Relaxed structures from a DFT study of NH2 adsorbed on β-Si3N4(10-10) with 4.5 NH2 and 4.5 NH per nm²

They can include metastable forms and reference structures, such as a clean host or a free molecule. Learned potentials proposed many of the starting structures, and made any amorphous part.

A slab (H32N55Si36, net moment 1 μB), relaxed in r2SCAN+rVV10 with the first 48 atoms held:
123
Lattice="11.5584 0 0 -1.5723 11.451 0 0 0 26" pbc="T T F"
H 10.957 0.417 5
H 8.768 2.325 5
H 6.58 4.234 5
H 4.391 6.143 5
H 2.203 8.051 5
H 0.014 9.96 5
H 4.838 0.961 6.159
H 2.649 2.869 6.159
H 0.461 4.778 6.159
H 9.831 6.686 6.159
H 7.642 8.595 6.159
H 5.454 10.504 6.159
Si 10.872 0.317 6.477
Si 8.683 2.225 6.477
Si 6.495 4.134 6.477
Si 4.306 6.042 6.477
Si 2.118 7.951 6.477
Si -0.071 9.859 6.477
N 5.232 0.477 6.955
N 9.247 0.663 6.975
N 3.044 2.386 6.955
N 7.058 2.571 6.975
N 0.855 4.294 6.955
N 4.87 4.48 6.975
N 10.225 6.203 6.955
N 2.681 6.388 6.975
N 8.037 8.111 6.955
N 0.493 8.297 6.975
N 5.848 10.02 6.955
N 9.863 10.205 6.975
N 0.355 1.511 7.179
N 9.725 3.42 7.179
N 7.536 5.328 7.179
N 5.348 7.237 7.179
N 3.159 9.145 7.179
N 0.971 11.054 7.179
Si 1.998 1.187 7.629
Si -0.191 3.095 7.629
Si 9.18 5.003 7.629
Si 6.991 6.912 7.629
Si 4.803 8.82 7.629
Si 2.614 10.729 7.629
Si 6.138 1.516 7.997
Si 3.95 3.425 7.997
Si 1.761 5.333 7.997
Si -0.427 7.242 7.997
Si 8.943 9.15 7.997
Si 6.754 11.059 7.997
N 7.251 0.602 8.946
N 5.064 2.508 8.947
N 2.875 4.416 8.947
N 0.686 6.326 8.945
N 10.056 8.234 8.945
N 7.867 10.143 8.945
N 2.117 1.263 9.354
N -0.062 3.177 9.357
N 9.308 5.086 9.358
N 7.119 6.995 9.358
N 4.93 8.903 9.357
N 2.74 10.81 9.355
Si 3.237 0.341 10.306
Si 1.051 2.251 10.308
Si 10.425 4.163 10.308
Si 8.236 6.074 10.308
Si 6.046 7.982 10.309
Si 3.857 9.89 10.309
Si 7.37 0.725 10.673
Si 5.18 2.627 10.675
Si 2.991 4.539 10.675
Si 0.804 6.452 10.672
Si 10.176 8.361 10.672
Si 7.986 10.267 10.672
N 9.004 0.392 11.146
N 2.437 6.115 11.15
N 0.25 8.027 11.148
N 9.619 9.935 11.148
N 6.816 2.3 11.162
N 4.623 4.202 11.16
N 4.133 1.422 11.284
N 1.942 3.332 11.309
N -0.237 5.239 11.31
N 9.138 7.144 11.309
N 6.952 9.05 11.307
N 4.765 10.96 11.297
N 0.159 1.212 11.371
N 9.53 3.118 11.364
N 7.337 5.03 11.363
N 5.151 6.937 11.366
N 2.963 8.847 11.368
N 0.774 10.755 11.369
Si 10.089 1.544 11.841
Si 7.906 3.461 11.842
Si 5.709 5.365 11.838
Si 3.521 7.274 11.843
Si 1.334 9.183 11.848
Si -0.854 11.088 11.849
H 2.296 2.889 12.147
H 0.153 4.775 12.12
H 9.53 6.679 12.118
H 7.336 8.591 12.123
H 4.305 1.11 12.236
H 5.073 10.548 12.167
N 10.035 1.286 13.551
N 7.879 3.25 13.565
N 5.655 5.12 13.559
N 3.476 7.02 13.556
N 1.289 8.924 13.557
N -0.895 10.834 13.557
H 9.127 1.501 13.95
H 4.742 5.401 13.917
H 2.564 7.266 13.932
H 0.371 9.139 13.936
H 6.012 1.542 13.951
H 7.026 3.626 13.97
H 8.67 3.677 14.032
H 9.763 11.078 13.956
N 4.999 1.643 14.095
H 10.739 1.792 14.075
H 4.888 2.666 14.087
H 6.349 5.669 14.057
H 4.168 7.565 14.06
H 1.967 9.48 14.065
H -0.171 11.325 14.068

A slab (H32N55Si36, net moment 1 μB), relaxed in r2SCAN+rVV10 with the first 48 atoms held:
123
Lattice="11.5584 0 0 -1.5723 11.451 0 0 0 26" pbc="T T F"
H 10.957 0.417 5
H 8.768 2.325 5
H 6.58 4.234 5
H 4.391 6.143 5
H 2.203 8.051 5
H 0.014 9.96 5
H 4.838 0.961 6.159
H 2.649 2.869 6.159
H 0.461 4.778 6.159
H 9.831 6.686 6.159
H 7.642 8.595 6.159
H 5.454 10.504 6.159
Si 10.872 0.317 6.477
Si 8.683 2.225 6.477
Si 6.495 4.134 6.477
Si 4.306 6.042 6.477
Si 2.118 7.951 6.477
Si -0.071 9.859 6.477
N 5.232 0.477 6.955
N 9.247 0.663 6.975
N 3.044 2.386 6.955
N 7.058 2.571 6.975
N 0.855 4.294 6.955
N 4.87 4.48 6.975
N 10.225 6.203 6.955
N 2.681 6.388 6.975
N 8.037 8.111 6.955
N 0.493 8.297 6.975
N 5.848 10.02 6.955
N 9.863 10.205 6.975
N 0.355 1.511 7.179
N 9.725 3.42 7.179
N 7.536 5.328 7.179
N 5.348 7.237 7.179
N 3.159 9.145 7.179
N 0.971 11.054 7.179
Si 1.998 1.187 7.629
Si -0.191 3.095 7.629
Si 9.18 5.003 7.629
Si 6.991 6.912 7.629
Si 4.803 8.82 7.629
Si 2.614 10.729 7.629
Si 6.138 1.516 7.997
Si 3.95 3.425 7.997
Si 1.761 5.333 7.997
Si -0.427 7.242 7.997
Si 8.943 9.15 7.997
Si 6.754 11.059 7.997
N 7.254 0.597 8.936
N 5.063 2.512 8.938
N 2.878 4.422 8.947
N 0.685 6.327 8.944
N 10.052 8.227 8.943
N 7.864 10.132 8.95
N 2.131 1.28 9.358
N -0.066 3.18 9.361
N 9.306 5.096 9.365
N 7.083 6.967 9.36
N 4.921 8.902 9.359
N 2.747 10.823 9.358
Si 3.255 0.367 10.31
Si 1.055 2.26 10.308
Si 10.406 4.148 10.323
Si 8.226 6.07 10.303
Si 6.027 7.973 10.311
Si 3.864 9.908 10.311
Si 7.384 0.766 10.659
Si 5.23 2.655 10.662
Si 3.006 4.548 10.673
Si 0.794 6.447 10.674
Si 10.181 8.371 10.662
Si 7.986 10.262 10.676
N 6.868 2.352 11.09
N 0.253 8.034 11.13
N 9.005 0.376 11.158
N 4.646 4.225 11.151
N 2.432 6.119 11.153
N 9.623 9.935 11.16
N 4.167 1.443 11.305
N 1.965 3.33 11.313
N -0.227 5.216 11.327
N 9.132 7.16 11.265
N 6.932 9.053 11.296
N 4.763 10.994 11.309
N 0.162 1.214 11.362
N 9.517 3.089 11.36
N 7.311 5.028 11.378
N 5.132 6.961 11.396
N 2.963 8.865 11.37
N 0.782 10.77 11.364
Si 10.087 1.542 11.83
Si 1.331 9.191 11.835
Si -0.847 11.099 11.846
Si 5.684 5.401 11.895
Si 3.499 7.289 11.851
Si 7.942 3.488 12.045
H 0.288 4.676 12.017
H 4.58 0.944 12.084
H 2.379 2.846 12.101
H 5.187 10.508 12.089
H 7.111 8.734 12.237
H 9.006 7.127 12.264
H 9.634 5.285 12.895
N 8.784 4.826 13.227
H 6.713 2.014 13.526
N 7.363 2.783 13.529
N 1.259 8.928 13.544
N 10.045 1.306 13.552
N 5.743 5.354 13.615
N 3.451 7.049 13.564
N -0.895 10.859 13.559
H 8.185 5.464 13.752
H 9.116 1.453 13.928
H 2.526 7.232 13.94
H 0.348 9.179 13.919
H 9.768 11.155 13.94
H 6.009 4.442 13.97
H 4.861 5.648 14.025
H 10.685 1.904 14.062
H 4.111 7.628 14.073
H 1.963 9.433 14.069
H -0.166 11.357 14.056
H 7.689 3.051 14.443

A slab (H32N55Si36, net moment 1 μB), relaxed in r2SCAN+rVV10 with the first 48 atoms held:
123
Lattice="11.5584 0 0 -1.5723 11.451 0 0 0 26" pbc="T T F"
H 10.957 0.417 5
H 8.768 2.325 5
H 6.58 4.234 5
H 4.391 6.143 5
H 2.203 8.051 5
H 0.014 9.96 5
H 4.838 0.961 6.159
H 2.649 2.869 6.159
H 0.461 4.778 6.159
H 9.831 6.686 6.159
H 7.642 8.595 6.159
H 5.454 10.504 6.159
Si 10.872 0.317 6.477
Si 8.683 2.225 6.477
Si 6.495 4.134 6.477
Si 4.306 6.042 6.477
Si 2.118 7.951 6.477
Si -0.071 9.859 6.477
N 5.232 0.477 6.955
N 9.247 0.663 6.975
N 3.044 2.386 6.955
N 7.058 2.571 6.975
N 0.855 4.294 6.955
N 4.87 4.48 6.975
N 10.225 6.203 6.955
N 2.681 6.388 6.975
N 8.037 8.111 6.955
N 0.493 8.297 6.975
N 5.848 10.02 6.955
N 9.863 10.205 6.975
N 0.355 1.511 7.179
N 9.725 3.42 7.179
N 7.536 5.328 7.179
N 5.348 7.237 7.179
N 3.159 9.145 7.179
N 0.971 11.054 7.179
Si 1.998 1.187 7.629
Si -0.191 3.095 7.629
Si 9.18 5.003 7.629
Si 6.991 6.912 7.629
Si 4.803 8.82 7.629
Si 2.614 10.729 7.629
Si 6.138 1.516 7.997
Si 3.95 3.425 7.997
Si 1.761 5.333 7.997
Si -0.427 7.242 7.997
Si 8.943 9.15 7.997
Si 6.754 11.059 7.997
N 7.251 0.599 8.947
N 5.062 2.509 8.945
N 2.874 4.417 8.943
N 0.69 6.332 8.94
N 10.053 8.228 8.947
N 7.866 10.139 8.949
N 2.127 1.269 9.358
N -0.061 3.181 9.359
N 9.314 5.1 9.359
N 7.103 6.985 9.353
N 4.922 8.898 9.357
N 2.739 10.809 9.359
Si 3.241 0.344 10.311
Si 1.052 2.252 10.306
Si 10.421 4.169 10.311
Si 8.226 6.069 10.306
Si 6.039 7.974 10.307
Si 3.855 9.886 10.311
Si 7.372 0.727 10.674
Si 5.184 2.637 10.672
Si 3 4.546 10.667
Si 0.805 6.453 10.667
Si 10.175 8.361 10.672
Si 7.986 10.267 10.676
N 4.629 4.213 11.145
N 2.44 6.119 11.138
N 0.251 8.027 11.139
N 9.004 0.391 11.155
N 6.814 2.301 11.15
N 9.62 9.932 11.159
N 4.136 1.427 11.309
N 1.956 3.33 11.312
N -0.192 5.206 11.324
N 9.141 7.142 11.278
N 6.936 9.058 11.295
N 4.749 10.97 11.305
N 0.158 1.212 11.363
N 9.522 3.122 11.356
N 7.338 5.034 11.37
N 5.15 6.941 11.379
N 2.964 8.848 11.378
N 0.775 10.755 11.373
Si 10.088 1.554 11.848
Si 3.519 7.27 11.848
Si 1.332 9.178 11.847
Si -0.855 11.092 11.849
Si 7.898 3.459 11.852
H 0.395 4.61 11.909
Si 5.712 5.365 11.858
H 4.515 0.971 12.129
H 2.376 2.846 12.098
H 7.163 8.709 12.215
H 5.088 10.542 12.156
H 9.116 6.973 12.275
H 10.45 5.628 13.173
N 10.053 1.319 13.56
N 7.856 3.201 13.557
N 5.672 5.11 13.561
N 3.457 7.001 13.555
N 1.264 8.917 13.558
N -0.908 10.843 13.561
H 9.159 1.627 13.941
H 6.92 3.332 13.926
H 2.542 7.22 13.938
H 0.362 9.204 13.931
H 9.74 11.092 13.941
H 10.781 1.83 14.046
H 4.787 5.382 13.977
N 9.914 5.837 14.034
H 8.467 3.847 14.052
H 6.434 5.533 14.077
H 4.152 7.514 14.085
H 1.985 9.405 14.077
H -0.207 11.368 14.072
H 10.533 6.475 14.546

A slab (H32N55Si36, net moment 1 μB), relaxed in r2SCAN+rVV10 with the first 48 atoms held:
123
Lattice="11.5584 0 0 -1.5723 11.451 0 0 0 26" pbc="T T F"
H 10.957 0.417 5
H 8.768 2.325 5
H 6.58 4.234 5
H 4.391 6.143 5
H 2.203 8.051 5
H 0.014 9.96 5
H 4.838 0.961 6.159
H 2.649 2.869 6.159
H 0.461 4.778 6.159
H 9.831 6.686 6.159
H 7.642 8.595 6.159
H 5.454 10.504 6.159
Si 10.872 0.317 6.477
Si 8.683 2.225 6.477
Si 6.495 4.134 6.477
Si 4.306 6.042 6.477
Si 2.118 7.951 6.477
Si -0.071 9.859 6.477
N 5.232 0.477 6.955
N 9.247 0.663 6.975
N 3.044 2.386 6.955
N 7.058 2.571 6.975
N 0.855 4.294 6.955
N 4.87 4.48 6.975
N 10.225 6.203 6.955
N 2.681 6.388 6.975
N 8.037 8.111 6.955
N 0.493 8.297 6.975
N 5.848 10.02 6.955
N 9.863 10.205 6.975
N 0.355 1.511 7.179
N 9.725 3.42 7.179
N 7.536 5.328 7.179
N 5.348 7.237 7.179
N 3.159 9.145 7.179
N 0.971 11.054 7.179
Si 1.998 1.187 7.629
Si -0.191 3.095 7.629
Si 9.18 5.003 7.629
Si 6.991 6.912 7.629
Si 4.803 8.82 7.629
Si 2.614 10.729 7.629
Si 6.138 1.516 7.997
Si 3.95 3.425 7.997
Si 1.761 5.333 7.997
Si -0.427 7.242 7.997
Si 8.943 9.15 7.997
Si 6.754 11.059 7.997
N 7.255 0.607 8.94
N 5.059 2.503 8.947
N 2.873 4.414 8.949
N 0.686 6.325 8.946
N 10.056 8.234 8.945
N 7.867 10.142 8.943
N 2.11 1.26 9.354
N -0.071 3.173 9.357
N 9.305 5.084 9.359
N 7.121 6.994 9.358
N 4.932 8.907 9.359
N 2.748 10.825 9.359
Si 3.233 0.344 10.306
Si 1.046 2.249 10.307
Si 10.421 4.161 10.311
Si 8.234 6.07 10.311
Si 6.045 7.977 10.306
Si 3.856 9.895 10.311
Si 7.37 0.728 10.667
Si 5.182 2.635 10.672
Si 2.993 4.542 10.676
Si 0.806 6.453 10.674
Si 10.177 8.362 10.672
Si 7.993 10.271 10.667
N 9.005 0.393 11.138
N 6.817 2.301 11.14
N 9.622 9.938 11.145
N 4.626 4.206 11.159
N 2.439 6.117 11.155
N 0.249 8.026 11.15
N 4.148 1.416 11.277
N 1.943 3.332 11.295
N -0.244 5.244 11.305
N 9.129 7.152 11.309
N 6.949 9.055 11.312
N 4.801 10.932 11.324
N 0.157 1.216 11.379
N 9.529 3.122 11.378
N 7.34 5.029 11.373
N 5.151 6.937 11.363
N 2.957 8.848 11.356
N 0.773 10.76 11.37
Si 10.085 1.544 11.848
Si 7.898 3.453 11.847
Si 5.71 5.366 11.849
Si 3.522 7.28 11.848
Si 1.332 9.184 11.852
H 5.387 10.336 11.909
Si -0.854 11.091 11.857
H 9.508 6.696 12.129
H 7.369 8.572 12.097
H 2.172 2.982 12.214
H 0.096 4.816 12.155
H 4.13 1.242 12.274
H 3.888 11.358 13.175
N 10.022 1.275 13.555
N 7.829 3.192 13.558
N 5.657 5.118 13.561
N 3.488 7.045 13.56
N 1.291 8.927 13.557
N -0.894 10.836 13.561
H 9.107 1.493 13.937
H 6.928 3.48 13.932
H 4.747 5.368 13.94
H 2.594 7.353 13.941
H 0.354 9.056 13.926
N 4.929 0.11 14.04
H 4.216 7.557 14.046
H 9.78 11.108 13.977
H 10.716 1.789 14.085
H 8.551 3.679 14.077
H 6.358 5.643 14.071
H 1.9 9.574 14.053
H -0.131 11.257 14.077
H 5.546 0.754 14.548
